First-principles data

According to r2SCAN+rVV10, a freestanding (001)-oriented HfO2 thin film 6 cation layers thick, cut from the ferroelectric orthorhombic Pca2_1 phase (polar c axis, 2 NH3 adsorbed on each surface per 26 Å² cell, surfaces labeled by the as-cut polarization) (remark: not checked against measurements; the film left that phase as it relaxed, and what it became depends on the search) has a distance between cation planes 1 and 2, counting from the positively polarised side of 2.264 angstrom, a distance between cation planes 2 and 3, counting from the positively polarised side of 2.823 angstrom, a distance between cation planes 3 and 4, counting from the positively polarised side of 2.288 angstrom, a distance between cation planes 4 and 5, counting from the positively polarised side of 2.823 angstrom and a distance between cation planes 5 and 6, counting from the positively polarised side of 2.264 angstrom.